Computed values

| Compound | Space group | Functional | Result |
|---|---|---|---|
| tetragonal Hf4Rb4Ge3O16 | P-4 | r2SCANh | electronic permittivity 2.43; lowest optical vibration at Γ 27 cm⁻¹; highest vibration at Γ, with the longitudinal shift 869 cm⁻¹ |
| Bi4In6Ga6O21 | Cm | DFT (r2SCAN) | density 7.46 g/cm³; cohesive energy 4.36 eV/atom; states at Fermi level 0.049 per eV per atom |